{"compound": "VNi3 on a β-Ga2O3(100) substrate", "method": "r2SCAN", "interfacial energy σ [J/m2]": 0.75}
{"compound": "P4/nmm LaCuOS(001) on R-3m Ba3P2O8(0001)", "method": "r2SCAN+rVV10", "work of interfacial separation [J/m2]": 0.77, "minimum distance across the interface d_min [Å]": 2.06, "dipole-induced potential shift at the interface [eV]": 2.58}